First-principles data

crystal & case & theory & remark & ¹⁷O quadrupole coupling C_Q (eQV_zz/h) [MHz] \\
\hline
a-In–Ga–Zn–O with cation ratio In:Ga:Zn = 3:1:1 & O atom (bonded to 1 In and 2 Ga; 3.88 Å from the defect) at an O vacancy (charge +2; the missing O was bonded to 1 In and 2 Ga; nearest metals Ga at 2.1 Å, Ga at 2.2 Å, In at 2.8 Å, In at 3.4 Å and In at 3.5 Å) & HSE06 on r²SCAN geometries & such values missed their lab check; a learned potential made the glass & 4.48 \\